Task: estimate the DFT-LDA result for the (100) stannite Cu2HgGeTe4 surface (12.3 Å thick layer).
Answer: EA 4.84 eV

Q: What does MGGAC give for Ti5Ge3O in P6_3/mcm?
A: The DOS within ~0.4 eV of EF is 0.527 states/eV per atom.

Q: What does DFT-LDA give for the (110) CsAuTe2Se surface in C2/c (11.6 Å thick layer)?
A: The calculated direct band gap is 0.649 eV.

Task: estimate the DFT (PBEsol) result for the (001) K2NbCl2Br4 surface in C2/m (17.7 Å thick layer).
Answer: DOS within ~0.2 eV of EF 1.026 states/eV per atom